Simulation summary

| Formula | Symmetry | System | Method | Remark | Minimum hydrogen ion kinetic energy to reach the recoil threshold for any stable defect [eV] | Minimum helium ion kinetic energy to reach the recoil threshold for any stable defect [eV] | Minimum boron ion kinetic energy to reach the recoil threshold for any stable defect [eV] | Minimum fluorine ion kinetic energy to reach the recoil threshold for any stable defect [eV] | Minimum argon ion kinetic energy to reach the recoil threshold for any stable defect [eV] | Minimum arsenic ion kinetic energy to reach the recoil threshold for any stable defect [eV] |
|---|---|---|---|---|---|---|---|---|---|---|
| InP | F-43m, #216 | P knock-on, PKA bonded to 4 In, 144-atom supercell, T = 0 K, recoil about 3° off [-1-1-1] and 3° from the direction to a bonded neighbor, impact parameter 0.1 Å with the In atom 2.5 Å ahead | r²SCAN molecular dynamics | not checked against measurements; may be off, as a trajectory didn't conserve energy well; from the kinematics of one head-on collision with a free atom | 134 | 40.5 | 21.4 | 17.4 | 16.7 | 19.8 |